Q: What does r²SCAN give for YIrW3O12 (space group R-3)?
A: The net spin moment is 0.00 μ_B/atom.

Q: What does r²SCAN give for orthorhombic Mn2Co3Al (space group Cmmm)?
A: The net spin moment is 1.72 μ_B/atom.

Task: estimate the r²SCAN+U result for tetragonal NiIn2O5 (space group P4_2/mbc).
Answer: net spin moment 0.00 μ_B/atom

Task: estimate the r²SCAN result for orthorhombic PtGeO3 (space group Pnma).
Answer: net spin moment 0.00 μ_B/atom

Task: estimate the r²SCAN+rVV10 result for monoclinic Cr2Sn2S5 (space group C2/m) (remark: the magnetic order is undecided).
Answer: net spin moment 0.67 μ_B/atom

Q: What does r²SCAN+U give for rhombohedral MnHfO3 (space group R3c)?
A: The net spin moment is 0.00 μ_B/atom.

Q: What does r²SCAN give for LiMgCr6GaC3 (space group Ama2) (remark: the magnetic order is undecided)?
A: The net spin moment is 0.00 μ_B/atom.

Q: What does HSE give for monoclinic Ba3Re2O9 (space group C2)?
A: The net spin moment is 0.14 μ_B/atom.